At the r²SCAN+rVV10 level, Ag2GeTeS2 [Imm2] shows an occupied Te 5s band center relative to the valence band maximum of -11.60 eV, an electron occupation of the 5p subshell per tellurium atom of 4.3, an occupied Te 5p band center relative to the valence band maximum of -3.09 eV, an electron occupation of the 3p subshell per sulfur atom of 4.8 and an occupied S 3p band center relative to the valence band maximum of -3.51 eV.